DFT results

crystal  space group  theory  V/N [Å3/atom]
Pb₂MgF₆  P2₁/c  HSE06  14.4
KNaCrCl₄  P2₁  r²SCAN+rVV10  24.4
K₂Ti₆O₁₃  C2/m  r²SCAN+rVV10  13.5
HgZn₂Cl₆  C2/m  r²SCAN+rVV10  23.9